Calculated properties

Crystal & Symmetry & System & Theory & Remark & Result & measured \\
\hline
TiVCr2N4 & Pmm2 & at 1.5 GPa & HSE06 & doubtful & largest on-site spin moment 2.642 μB & - \\
Au1 Mn5 & Cmmm, orthorhombic & - & optB86b-vdW & doubtful: it includes the strain energy of another functional's geometry & formation enthalpy 0.29 eV atom⁻¹ & - \\
As1 In6 P4 Sb1 & P3m1, trigonal & external pressure of 6 GPa & PBEsol & - & mean atomic volume 25.0 A^3/atom & - \\
C1 Cl3 F3 Sn1 & C2/m, monoclinic & - & r²SCAN+rVV10+SOC & - & mean atomic volume 22.7 A^3/atom & - \\
Pb3Mg3SSe5 & P3m1 & - & r2SCAN & - & mean atomic volume 24.4 A^3/atom & - \\
Cd3 Mg3 S4 Se2 & P3m1, trigonal & biaxially strained by -1.5% in the (0001) plane & PBEsol+D3 & - & CBM effective mass 0.17 mₑ & - \\
Cl1 O1 Yb1 & R$\bar{3}$m, rhombohedral & under uniaxial strain of -3% in the [11$\bar{2}$0] direction & MS1 & 4f levels left out & hole effective mass m$_h$* harmonically averaged over directions 2.000 mₑ & - \\
TiMo2CrN4 & P3m1 & - & r2SCAN & - & mean atomic volume 9.5 A^3/atom & - \\
ordered Hf$_{0.5}$Ti$_{0.5}$VN$_2$ & Pmm2, orthorhombic & uniaxially strained by +1.6% along [001], zero transverse strain & r2SCAN & - & average nearest-neighbour interatomic distance 2.088 Å; shortest center-to-vertex distance in the Ti coordination polyhedron 2.067 Å; d$_{max}$ from Ti to its first coordination shell 2.223 Å & - \\
β-ZrSi & Cmcm, orthorhombic & - & HSE06 & - & calculated energy gap 0.00 eV & ZrSi (phase not stated): band gap 0 eV (metallic, no gap) \\
Al1 La1 O6 Pt1 & P312, trigonal & - & r2SCAN & - & mean atomic volume 12.9 A^3/atom & - \\
LiPAsN & I212121 & - & PBEsol & - & hole effective mass m$_h$* harmonically averaged over directions 0.274 mₑ & - \\